Relaxed structures from a DFT study of gaseous PH(NEtMe)2; name: bis(ethylmethylamino)phosphine

They can include metastable forms and fragments. An ion may have rearranged or come apart. Learned potentials proposed many of the starting structures.

The neutral form of PH(NEtMe)2 (6 C, 17 H, 2 N and 1 P atoms, singlet), relaxed in ωB97X-D3(BJ):
26
pbc="F F F"
P -1.462 -0.373 0.549
H -2.539 0.286 -0.098
C 0.688 2.173 2.57
C 0.615 0.961 1.645
N -0.498 1.017 0.703
C -0.335 1.974 -0.375
H 1.524 2.065 3.281
H -0.246 2.275 3.143
H 0.849 3.109 2.012
H 1.575 0.851 1.099
H 0.492 0.049 2.251
H 0.514 1.718 -1.039
H -1.248 2.011 -0.985
H -0.159 2.988 0.02
C 1.338 -2.156 -0.677
C -0.158 -2.455 -0.569
N -1.026 -1.306 -0.799
C -1.053 -0.81 -2.162
H 1.607 -1.786 -1.679
H 1.932 -3.065 -0.487
H 1.636 -1.392 0.058
H -0.432 -3.249 -1.288
H -0.385 -2.844 0.436
H -1.222 -1.646 -2.863
H -0.122 -0.297 -2.466
H -1.883 -0.098 -2.28

The cation of PH(NEtMe)2 (6 C, 17 H, 2 N and 1 P atoms, charge +1, doublet), relaxed in ωB97X-D3(BJ):
26
pbc="F F F"
P -1.341 -0.163 -0.61
H -1.542 -0.071 -2.003
C -0.27 1.739 2.13
C 0.407 1.377 0.811
N -0.526 1.265 -0.32
C -1.104 2.503 -0.843
H 0.488 1.8 2.924
H -1.008 0.976 2.419
H -0.777 2.714 2.079
H 1.147 2.141 0.524
H 0.939 0.419 0.892
H -0.285 3.142 -1.206
H -1.78 2.283 -1.682
H -1.666 3.043 -0.066
C 1.915 -1.486 -1.16
C 0.498 -2.009 -1.351
N -0.455 -1.491 -0.347
C -0.506 -2.18 0.949
H 1.961 -0.394 -1.297
H 2.586 -1.944 -1.902
H 2.307 -1.732 -0.161
H 0.12 -1.743 -2.35
H 0.466 -3.108 -1.283
H 0.463 -2.113 1.469
H -0.757 -3.24 0.796
H -1.279 -1.728 1.586

The neutral form of P(NEtMe)2 (6 C, 16 H, 2 N and 1 P atoms, doublet), relaxed in ωB97X-D3(BJ):
25
pbc="F F F"
P -0.538 0.333 1.426
C 1.936 -2.449 1.227
C 1.777 -1.042 1.801
N 1.011 -0.154 0.941
C 1.699 0.387 -0.214
H 2.53 -3.085 1.903
H 0.949 -2.919 1.09
H 2.445 -2.431 0.251
H 1.262 -1.101 2.775
H 2.77 -0.595 1.994
H 1.947 -0.393 -0.956
H 2.64 0.884 0.086
H 1.059 1.129 -0.709
C -1.885 2.42 -1.349
C -2.338 1.389 -0.315
N -1.347 0.355 -0.063
C -1.222 -0.685 -1.063
H -1.661 1.947 -2.318
H -0.976 2.935 -1
H -2.667 3.178 -1.518
H -3.283 0.916 -0.639
H -2.55 1.899 0.639
H -0.819 -0.303 -2.018
H -2.203 -1.152 -1.27
H -0.539 -1.464 -0.699

The cation of P(NEtMe)2 (6 C, 16 H, 2 N and 1 P atoms, charge +1, singlet), relaxed in ωB97X-D3(BJ):
25
pbc="F F F"
P -0.387 0.233 1.019
C 2.035 -2.385 1.804
C 1.793 -0.886 1.897
N 1.083 -0.352 0.703
C 1.861 -0.354 -0.541
H 2.539 -2.732 2.718
H 1.086 -2.933 1.707
H 2.681 -2.644 0.952
H 1.182 -0.649 2.783
H 2.738 -0.328 1.991
H 1.841 -1.338 -1.03
H 2.902 -0.109 -0.288
H 1.486 0.411 -1.228
C -2.337 2.573 -0.991
C -2.436 1.277 -0.201
N -1.22 0.431 -0.348
C -1.025 -0.158 -1.678
H -2.252 2.389 -2.072
H -1.471 3.17 -0.665
H -3.246 3.171 -0.828
H -3.297 0.671 -0.523
H -2.567 1.49 0.873
H -0.556 0.553 -2.372
H -2.013 -0.434 -2.073
H -0.418 -1.067 -1.608

The anion of P(NEtMe)2 (6 C, 16 H, 2 N and 1 P atoms, charge -1, singlet), relaxed in ωB97X-D3(BJ):
25
pbc="F F F"
P -0.72 0.424 1.883
C 1.639 -1.579 -0.21
C 1.561 -1.098 1.247
N 0.969 0.207 1.433
C 1.791 1.295 0.964
H 2.082 -2.59 -0.272
H 0.633 -1.612 -0.655
H 2.258 -0.906 -0.828
H 0.957 -1.813 1.829
H 2.592 -1.11 1.671
H 1.918 1.336 -0.143
H 2.817 1.243 1.394
H 1.329 2.244 1.274
C -0.877 1.13 -1.78
C -1.819 1.25 -0.572
N -1.681 0.212 0.423
C -2.156 -1.08 -0.009
H -1.047 0.193 -2.336
H 0.172 1.138 -1.446
H -1.026 1.968 -2.485
H -2.868 1.272 -0.953
H -1.634 2.211 -0.066
H -1.549 -1.551 -0.816
H -3.198 -1.018 -0.397
H -2.143 -1.765 0.851
